Computed values

We ran r2SCAN with HSE06's shift on amorphous Zn0.63Al0.22W0.1Mg0.05O1.31 (remark: a learned potential made the glass) and found that its refractive index at 633 nm is 1.951.

We ran r2SCAN with HSE06's shift on amorphous Sn0.54Zn0.31Zr0.08In0.07O1.655 (remark: a learned potential made the glass) and found that its refractive index at 633 nm is 2.066.